Crystal & Space group & Case & Functional & Energy of formation [eV/atom] \\
\hline
Rb2Au6P2IBr & P3m1 & 1 + 1 superlattice & PBE & -0.34 \\
SbAsSSeI2 & P21 & 2 + 2 superlattice & PET-MAD-S 1.6+D3(BJ) (machine-learned potential) & -0.42 \\